Calculated properties

Ni3Rh3IrW (space group P-4m2, no. 115) was studied in GGA-PBEsol, where its D(E) averaged from about 0.4 eV below to about 0.4 eV above E_F equals 1.341 states/eV per atom, its spin polarization P close to the Fermi level equals -3.63 % and its maximum local spin moment equals 0.245 Bohr magnetons. Within HSE12, Mo5WTa2N8 (space group P3m1, no. 156) is found to have a D(E) averaged from about 0.4 eV below to about 0.4 eV above E_F of 0.256 states/eV per atom. Within r2SCAN+SOC, Ta_Nb in NbZrHf2N4 (space group Pmm2, no. 25) (1/4 substitution) is found to have a D(E) averaged from about 0.4 eV below to about 0.4 eV above E_F of 0.316 states/eV per atom. Pd substituting for Al in fluorite-type PtAl2 (space group Fm-3m) (1 in 16) was studied in r2SCAN+rVV10, where its D(E) averaged from about 0.4 eV below to about 0.4 eV above E_F equals 0.381 states/eV per atom. Co_Cr in Cr2B (space group I4/mcm, no. 140) (1/16 substitution) was studied in HSE, where its D(E) averaged from about 0.4 eV below to about 0.4 eV above E_F equals 0.404 states/eV per atom. Within HSE, LaPd3In2 (space group P63/mmc) is found to have a D(E) averaged from about 0.4 eV below to about 0.4 eV above E_F of 0.425 states/eV per atom, a shear modulus (VRH average) of 32.59 GPa, an E_VRH of 87.93 GPa, an elastic tensor component C11 of 156.8 GPa, an elastic tensor component C12 of 86.08 GPa and an elastic tensor component C13 of 70.49 GPa. Al_Ga (site 1 of 5) in Ga7CuBa2 (space group C222, no. 21) (1/21 substitution) was studied in r²SCAN (remark: doubtful), where its D(E) averaged from about 0.4 eV below to about 0.4 eV above E_F equals 0.332 states/eV per atom. Within HISS, Ga substituting for Au in V4AuC3 (space group P63/mmc) (25% Ga) is found to have a D(E) averaged from about 0.4 eV below to about 0.4 eV above E_F of 0.354 states/eV per atom. Within SOGGA11, NiPt5Co4 (space group P4/mmm, no. 123) is found to have a D(E) averaged from about 0.4 eV below to about 0.4 eV above E_F of 1.323 states/eV per atom, a spin polarization P close to the Fermi level of -52.99 % and a maximum local spin moment of 1.922 Bohr magnetons. Sn_In in InCu4Pd (space group F-43m, no. 216) (1/4 substitution) was studied in GGA-PBEsol, where its D(E) averaged from about 0.4 eV below to about 0.4 eV above E_F equals 0.371 states/eV per atom. Sc9Hf6AsN11 (space group Cm) was studied in GGA-PBEsol, where its D(E) averaged from about 0.4 eV below to about 0.4 eV above E_F equals 0.332 states/eV per atom. Within vdW-DF2, Zn_Si in Rh5Ge2Si (space group Pbam, no. 55) (1/4 substitution) is found to have a D(E) averaged from about 0.4 eV below to about 0.4 eV above E_F of 0.548 states/eV per atom. Within v2-sregTM, Ag_Ir in IrY2Si2 (space group C2/m, no. 12) (1/6 substitution) is found to have a D(E) averaged from about 0.4 eV below to about 0.4 eV above E_F of 0.597 states/eV per atom. Within HSE, Rh_Zn[0] (next to 4 Cu, 2 Rh and 6 Zn) in Zn5Cu2Rh (space group C2/m, no. 12) (periodic cell with 32 atoms) is found to have a D(E) averaged from about 0.4 eV below to about 0.4 eV above E_F of 0.232 states/eV per atom. Na substituting for Sr (next to 6 Au and 12 Pd) in Sr2Pd5Au5 (space group Pmmm) (1 in 4) was studied in r²SCAN, where its D(E) averaged from about 0.4 eV below to about 0.4 eV above E_F equals 0.467 states/eV per atom. Within r²SCAN, C_B (3-fold site) in Ti3B4 (space group C2/m, no. 12) (1/20 substitution) is found to have a D(E) averaged from about 0.4 eV below to about 0.4 eV above E_F of 0.343 states/eV per atom. Within HSEsol, K_i[0] in HgLiKF6 (space group P312, no. 149) (periodic cell with 27 atoms) (remark: doubtful: the average over energy may be far from the value at the Fermi level itself, and can even change the other way) is found to have a D(E) averaged from about 0.4 eV below to about 0.4 eV above E_F of 0.449 states/eV per atom. A neutral Pt vacancy (4-fold site) in Ba2IrPt3Ge4 (space group P-4m2) (30-atom cell) was studied in HSE, where its D(E) averaged from about 0.4 eV below to about 0.4 eV above E_F equals 0.393 states/eV per atom. Fe5Co2Ni (space group I4/mmm) was studied in GGA-PBEsol, where its D(E) averaged from about 0.4 eV below to about 0.4 eV above E_F equals 0.891 states/eV per atom, its spin polarization P close to the Fermi level equals -53.08 % and its maximum local spin moment equals 2.697 Bohr magnetons. InAg5Au6 (space group Immm, no. 71) was studied in GGA-PBEsol, where its D(E) averaged from about 0.4 eV below to about 0.4 eV above E_F equals 0.282 states/eV per atom, its shear modulus (VRH average) equals 26.92 GPa, its E_VRH equals 75.92 GPa, its isotropic Poisson ratio (VRH) equals 0.410, its aggregate compressional wave velocity V_P equals 3.446 km s⁻¹ and its shear sound speed (polycrystalline) equals 1.347 km s⁻¹. Within GGA-PBEsol, NiCoRu6Mo4 (space group Cm, no. 8) is found to have a D(E) averaged from about 0.4 eV below to about 0.4 eV above E_F of 1.024 states/eV per atom and an excess enthalpy over a mechanical mixture of P3m1 Mo2Ru3Ni and P3m1 Mo2Ru3Co of 1.896 meV/atom. Mn2HfO3 (space group P-62c, no. 190) was studied in HSE03, where its D(E) averaged from about 0.4 eV below to about 0.4 eV above E_F equals 0.241 states/eV per atom, its spin polarization P close to the Fermi level equals -85.70 %, its maximum local spin moment equals 4.210 Bohr magnetons and its excess enthalpy over a mechanical mixture of P-62m HfO and P-62m MnO equals -92.20 meV/atom. Zr3Zn3N (space group Fd-3m) was studied in HSE, where its D(E) averaged from about 0.4 eV below to about 0.4 eV above E_F equals 0.535 states/eV per atom. Within GGA-PBEsol, Zn_Ag[0] in Al2Zn3Ag2 (space group C2/m, no. 12) (periodic cell with 28 atoms) is found to have a D(E) averaged from about 0.4 eV below to about 0.4 eV above E_F of 0.306 states/eV per atom.